[HSE06] BaZn7S8 (space group P-4m2): computed band gap = 2.5 eV
[r2SCAN+rVV10] Cs2AgPbBr2Cl4 (space group I4/mmm): computed band gap = 0.0 eV
[HSE06] GeP2 (germanium diphosphide) (space group P-42_1m): computed band gap = 1.6 eV
[r2SCAN] HfTiTc (space group Cmcm): computed band gap = 0.0 eV
[HSE06] AlS (space group P63/mmc): computed band gap = 2.1 eV
[GW (G₀W₀@r2SCAN)] Li2Ca4Si2O9 (space group I-42m): computed band gap = 6.4 eV
[HSE06] ZnNb2S4 (space group Pmc21): computed band gap = 0.2 eV
[BEEF-vdW] Ca3N (space group P-3m1): computed band gap = 0.0 eV
[r2SCAN+rVV10] Hg2BOF3 (space group Pm): computed band gap = 3.0 eV
[r2SCAN] LaMgNi3Cu (space group R3m): computed band gap = 0.0 eV
[r2SCAN] double perovskite La2MgHfO6: computed band gap = 5.0 eV
[r2SCAN+rVV10] ordered BSe0.5S0.5 (space group P6_3mc): computed band gap = 2.2 eV